{"formula": "RhPdNi2Ge2", "sg": "P4mm", "case": "neutral Rh vacancy, 24-atom cell", "xc": "LDA", "electronic DOS in a window of about ±0.4 eV centered on the Fermi energy [states/eV per atom]": 0.374}
{"formula": "VTiTaC3", "sg": "P3m1", "case": "neutral C vacancy (next to 3 Ta and 3 Ti), 24-atom cell", "xc": "TM", "electronic DOS in a window of about ±0.4 eV centered on the Fermi energy [states/eV per atom]": 0.402}
{"formula": "Ta₃Ni", "sg": "Pm3̄n, No. 223", "xc": "HSE12", "electronic DOS in a window of about ±0.4 eV centered on the Fermi energy [states/eV per atom]": 0.693}
{"formula": "TiSn₂", "sg": "Fddd, No. 70", "case": "neutral Ti vacancy defect, simulation box of 36 atoms", "xc": "r2SCAN+SOC", "electronic DOS in a window of about ±0.4 eV centered on the Fermi energy [states/eV per atom]": 0.670}
{"formula": "ZrFeCo₄", "sg": "F4̄3m, No. 216", "case": "neutral Fe vacancy defect, simulation box of 24 atoms", "xc": "HSE", "electronic DOS in a window of about ±0.4 eV centered on the Fermi energy [states/eV per atom]": 0.445, "spin polarisation near the Fermi level [%]": -27.11, "net spin magnetic moment per cell [μ_B]": 35.63, "max. atomic spin moment m_s [μ_B]": 3.451}
{"formula": "Ca₂Rh₃Ni", "sg": "R3̄m, No. 166", "case": "neutral interstitial H, simulation box of 24 atoms", "xc": "vdW-DF", "electronic DOS in a window of about ±0.4 eV centered on the Fermi energy [states/eV per atom]": 0.862}
{"formula": "Pt₃Sn₄", "sg": "R3̄m, No. 166", "xc": "HSE", "electronic DOS in a window of about ±0.4 eV centered on the Fermi energy [states/eV per atom]": 0.265}
{"formula": "Sc₄CuC₂Sb", "sg": "P6̄m2, No. 187", "xc": "optPBE-vdW", "electronic DOS in a window of about ±0.4 eV centered on the Fermi energy [states/eV per atom]": 0.500}